First-principles data

With DFT (r2SCAN), we obtain for SrCa₂Ti₂O₇ [#139] (remark: without LO-TO splitting) a highest optical phonon frequency at Γ of 710 1/cm.

Calculations on LaHfO2N [I212121] with DFT (r2SCAN) (remark: without LO-TO splitting) yield a highest optical phonon frequency at Γ of 839 1/cm.

Calculations on Sr₅CaTe₆ [#12] with r²SCAN+rVV10 (remark: without LO-TO splitting) yield a highest optical phonon frequency at Γ of 169 1/cm.

With r²SCAN+rVV10, we obtain for Ba₂GdCl₇ [#14] (remark: without LO-TO splitting) a highest optical phonon frequency at Γ of 262 1/cm.